formula  system  theory  remark  result
α-cristobalite SiO2(101) at a hydroxyl coverage of 4.9 nm⁻² (one OH per silanol Si)  reaction O-AlMe(OiPr)* + OH → O-AlMe(OCMe2)* + H2O (hydrogen abstraction by a radical; following O-H* + AlMe2(OiPr) → O-AlMe(OiPr)* + CH4; the grafted Al is bonded to one O and one OH of the surface), cell area 1.63 nm²  r2SCAN+rVV10  -  vacuum-aligned highest occupied eigenvalue of the initial slab -6.75 eV; E_LUMO of the slab vs. vacuum (before the step) -1.47 eV; position of the slab's highest filled level on the vacuum scale following the reaction and release of any volatile product -4.04 eV; lowest unoccupied orbital energy of the slab on the vacuum scale after the step, once any gaseous product has left -1.56 eV
(2×1) Si0.5Ge0.5(100) with one hydrogen atom chemisorbed on each atom of the surface dimers  etch step (*Ge)(*Si)(*SiH)GeH + H2O(g) → (*Ge)(*Si)GeH(OH) + *SiH2 (H2O breaking the Ge-Si dimer bond), reacting Ge with initial Ge–H 1.54 Å, Ge–Si 2.40 and 2.46 Å and Ge–Ge 2.44 Å, 2.46 Å bond cleaved, 1.22 nm² supercell  r2SCAN+rVV10  its k-points omit Γ, so the gap may be too wide; one random arrangement of the alloy  pre-reaction highest occupied energy level of the slab with respect to vacuum -5.06 eV; energy of the lowest unoccupied state of the initial slab, referenced to vacuum -3.38 eV
H-Ge(110) surface with each top Ge atom singly terminated  etch step F2(g) → 2 F (together on the site's own Ge), with the surface's Ge-Ge and Ge-Ge parted, and Ge-Ge formed (the first reaction of F2 near the Ge-H end group's bond of (*Ge)(*GeH)2GeH), cell area 1.36 nm²  r2SCAN+rVV10  its k-points omit Γ, so the gap may be too wide  pre-reaction highest occupied energy level of the slab with respect to vacuum -4.97 eV; energy of the lowest unoccupied state of the initial slab, referenced to vacuum -2.84 eV